First-principles data

Calculations on an N atom (in C6H17N3Zr; bonded to 2 C and Zr; N-C 1.35 to 1.46 Å, N-Zr 2.10 Å) of the adsorbed product of the step O-Zr(NMe2)3* + H → O-Zr(NMe2)2(NMeCH2)* + H2 (earlier: Zr(NMe2)4 binds at O-H and loses NMe2 as HNMe2) on SiO2(101) (α-cristobalite, single SiOH: 4.9 nm⁻²) (coverage 0.61 per nm²) with r2SCAN ΔSCF on r2SCAN+rVV10 geometries (remark: not checked against measurements; the product may have lower forms) yield a N 1s core-electron binding energy shift (ΔCEBE) from N attached to 2 C and one Zr in gaseous Zr(N(CH3)2)4 of 0.57 eV, a nitrogen 1s binding-energy shift due to initial-state effects, relative to N bonded to 2 C and Zr in an isolated TDMAZr molecule of 1.32 eV and a core-hole screening contribution to the nitrogen 1s shift relative to N bonded to 2 C and Zr in gaseous Zr(NMe2)4 of -0.75 eV.